{"compound": "chalcopyrite InGaP2", "space_group": "I-42d", "method": "r2SCAN", "volume per atom [A^3/atom]": 22.8}
{"compound": "Y3C4", "space_group": "P4/mnc", "method": "r2SCAN", "volume per atom [A^3/atom]": 15.1}